{"formula": "Cl_ad on free-standing ML MoSi₂N₄", "xc": "HSE06", "remark": "not checked against measurements", "binding energy of the free neutral atom to the sheet (positive if bound) [eV]": 1.11}